DFT results

crystal, space group, system, method, remark, result
amorphous indium gallium oxide with an atomic In:Ga ratio of 1:5, -, "In atom (bonded to 5 O at 2.08 to 2.16 Å), defect-free, melt-quenched sample 6", LAK on r²SCAN geometries, "such values missed their lab check, which had only other elements; a learned potential made the glass", quadrupole coupling constant C_Q of ¹¹⁵In 290 MHz
amorphous In-Ga-Zn oxide (In:Ga:Zn = 1:1:2), -, "H atom (of a hydroxyl; nearest O at 1.038 and 1.48 Å; its O has Ga at 1.90 Å (which has 4 O), In at 2.22 Å (6 O), In at 2.47 Å (6 O)) at interstitial H (charge -1; as a hydroxyl; nearest metals Ga at 2.3 Å, Ga at 2.4 Å, In at 2.8 Å, In at 2.8 Å and Zn at 2.9 Å)", HSE06 on r²SCAN geometries, "such values missed their lab check, which had only other elements; a learned potential made the glass; it may ionize in a larger cell; metals trap two of the electrons, and in HSE06 such forms are almost never as stable as charge +1; includes a lasting rearrangement of the glass", ²H C_Q 0.118 MHz; EFG asymmetry parameter η 0.23
cubic InP, F-43m, "In-site Ta, total magnetic moment 1 μB for q = +1 and 2 μB for q = 0", DFT (r2SCAN), this method missed its lab check, (+1/0) charge transition level above the VBM 0.72 eV; (+1/0) charge transition level below the CBM 0.31 eV
clean Co(0001), -, "surface Co atom (bonded to 9 Co, and to Cl and Hf of the adsorbate; 0.1 Å above the adsorbate-free surface's top heavy atom; one of 2 alike) beside intact adsorbed HfCp2Cl2, coverage = 1.19/nm2", r²SCAN ΔSCF on r²SCAN+rVV10 geometries, "its lab check passed, but had no case like this; about the mean of a spin-split line", Co 2p3/2 chemical shift referenced to the substrate's own Co 2p3/2 line -0.13 eV; Co 2p3/2 initial-state shift vs. the substrate line -0.16 eV; ΔBE_final(Co 2p3/2) vs. substrate peak 0.03 eV
4H-SiC, P63mc, "Ti on Si's site next to interstitial C, 4H polytype, charge +1, spin 1/2, on the quasi-cubic site of Si, about Cs symmetry, nucleus: Ti with 6 C at 1.98 to 2.59 Å, part of the defect, 2.31 Å from the atom with the most spin", r²SCAN on HSE06 geometries, not checked against measurements; this charge is never the stable one, quadrupole coupling constant eQV_zz/h for titanium-47 53.7 MHz
a single Al adatom on bare InAs(110), -, -, DFT (PBEsol), "the same calculation in r2SCAN+rVV10 missed its lab check on metal adatoms; the adatom is metastable, as it's lower once it enters or rearranges the surface", Eb of the adatom relative to the free atom (negative = bound) -2.627 eV
Al2Au, Fm-3m, "free-standing (100) slab, 1.7 nm thick,, conduction along [001] at 300 K, 11 layers of atoms, each face ending in aluminum", PBEsol on rescaled r²SCAN geometries, not checked against measurements, ballistic conductance per unit width G/W 17.3 G₀/nm; conductance per unit cross-section in the ballistic limit 0.791 ×10¹⁵ S/m²; conductance per unit cross section relative to bulk in the ballistic limit 1.07; ratio of electrical conductivity to that of the bulk for a common constant relaxation time 0.824
pristine amorphous Al2O3, -, "etch step CH2F2(g) → CH2F (on 1 Al and 1 O) + F (on 1 Al) (CH2F2 breaking its C-F bond), 1.11 nm² surface cell", rev-vdW-DF2//r²SCAN+rVV10, not checked against measurements; one patch of a glass that a learned potential made, "E_act (adsorbed reactants → TS) 0.92 eV; ETS (relative to separated reactants) 0.25 eV; Ea,rev 2.80 eV"
CH3CH2OH(a) → CH3CHOH(a) + H(a) on the Ir(111) surface with a preadsorbed chlorine density of 7.8 atoms/nm², -, surface cell area 1.03 nm², RPBE//rev-vdW-DF2, "the search may have missed a lower arrangement of the layer; the barrier may be too low, as DFT didn't follow the whole path; the top lies below the separated reactants or products", "activation barrier for the back reaction starting from separately adsorbed products -0.29 eV; transition-state level on the energy profile, with the gas-phase reactant as zero 1.40 eV"
amorphous indium gallium oxide with an atomic In:Ga ratio of 2:1, -, "In atom (neighbours O at 2.14, 2.14, 2.15, 2.17, 2.21 and 2.44 Å; nearest metal Ga at 3.18 Å; 2.62 Å from the defect) at interstitial H (charge +1; as a hydroxyl; nearest metals In at 2.5 Å, In at 2.6 Å, In at 2.8 Å, Ga at 2.8 Å and In at 3.1 Å)", DFT (r2SCAN), "such values missed their lab check, which had only other elements; a learned potential made the glass", quadrupole coupling constant C_Q of ¹¹⁵In 132 MHz; EFG asymmetry parameter η 0.36
"β-Si3N4(0001) (6.0 NH2/nm², 6.0 NH/nm²)", -, "C atom (in a molecule with no bond to the surface; bonded to 2 C and Si) of intact adsorbed SiPh(OMe)3, coverage = 0.67/nm2", r²SCAN ΔSCF on r²SCAN+rVV10 geometries, "its lab check passed, but had no case like this; less sure, as electrons probably drifted into a level that the hole pulls down", "C 1s binding energy (referenced to the vacuum level of the adsorbate-free surface, calibrated to one measured line) 288.88 eV"
"Si0.5Ge0.5(100) terminated by Si(OH)–Ge(H) dimers, on alternate sides of the row", -, "etch step (*GeH)(*Si)2Si(OH) + HF(g) → (*Si)2SiF(OH) + *GeH2 (HF breaking the Si-Ge dimer bond), site Si initially bonded to O (1.66 Å), Si (2.35 Å), Si (2.37 Å) and Ge (2.47 Å), 1.22 nm² cell", transition-state theory on r²SCAN+rVV10, this method missed its lab check on barriers; one random arrangement of the alloy, "log10 of the gas-surface reaction rate per open site in s⁻¹ at 1 Torr and 250 °C, gas phase as the initial state -5.6; log10 of the gas-surface reaction rate per open site in s⁻¹ at 1 Torr and 600 °C, gas phase as the initial state -2.1; log10 k (k in s⁻¹) at 25 °C, starting from the adsorbed state -13.2; log10 k (k in s⁻¹) at 250 °C, starting from the adsorbed state -2.0; log10 k (k in s⁻¹) at 600 °C, starting from the adsorbed state 4.0"